Formula & Symmetry & Case & Functional & Remark & Result \\
\hline
tetragonal BSi$_2$Sb & I$\bar{4}$2d & - & GGA-PBEsol & - & volume 18.3 Å³ per atom \\
WMoO6 & R3m & +1% uniaxial strain along [0001] & PET-MAD-S 1.6 (machine-learned potential) & without LO-TO splitting & highest zone-center phonon frequency 1030 cm⁻¹ \\
monoclinic K$_2$CaIBr$_3$ & Cm & ε_[010] = +3%, uniaxial & r2SCAN meta-GGA & without LO-TO splitting & highest zone-center phonon frequency 201 cm⁻¹ \\
Al4BAs5 & R3m & - & r2SCAN meta-GGA & - & density 3.875 g/cm³; mean distance to the nearest neighbour 2.342 Å; lattice constant a 3.901 Å; lattice constant c 48.13 Å; mean distance from the Al site to its 4 nearest neighbours 2.426 Å \\
orthorhombic Ti$_2$SiGe & Cmmm & - & SevenNet-l3i5 (machine-learned potential) & doubtful: it relaxed to a cell whose proportions differ from the given one's by over 8% & bulk modulus 93 GPa \\
tetragonal Cs$_3$RbTe$_2$ (cesium rubidium telluride) & P$\bar{4}$m2 & biaxial ε$_∥$ = +1.5%, (001) plane & r2SCAN meta-GGA & - & lowest optical phonon at the zone centre (negative if imaginary) 36.92 cm⁻¹; mean electronic relative permittivity 3.257; long-wavelength refractive index (mean over directions) 1.805; birefringence (extraordinary less ordinary index) -0.005 \\
cubic tungsten monocarbide (WC) & Fm$\bar{3}$m & at the lattice parameters of TiC & r2SCAN meta-GGA & - & mean distance to the nearest neighbour 2.164 Å; mean distance from the W site to its 6 nearest neighbours 2.164 Å \\
monoclinic TaTiGe$_2$Si$_2$ & C2 & - & rSCAN & - & density of states within about 0.2 eV of the Fermi level 0.288 states/eV per atom \\
tetragonal intermetallic Zr$_3$W$_2$ & I4/mmm & - & HSE06 hybrid DFT & - & density of states within about 0.2 eV of the Fermi level 0.904 states/eV per atom; shear modulus (Hill average) 31.94 GPa; Young's modulus (Hill average) 87.43 GPa; elastic constant C11 185.9 GPa; elastic constant C12 103.9 GPa; elastic constant C13 90.58 GPa \\
PtSn2S3Se3 & P3m1 & - & rVV10 & - & lowest optical phonon at the zone centre (negative if imaginary) 24.63 cm⁻¹ \\
K2SnGeBr6 & R3 & - & MACE-MPA-0+D3(BJ) (machine-learned potential) & - & elastic constant C44 6.43 GPa; Poisson's ratio (Hill average) 0.377; longitudinal speed of sound in a polycrystal 2.752 km/s; transverse speed of sound in a polycrystal 1.224 km/s; elastic Debye temperature 126.7 K \\
tetragonal intermetallic WNi$_6$Zn & P4/mmm & biaxial ε$_∥$ = -1%, (001) plane & PET-OMat-S (machine-learned potential) & - & energy relative to the unstrained cell 1.996 meV/atom; mean in-plane stress, positive in tension -2.826 GPa \\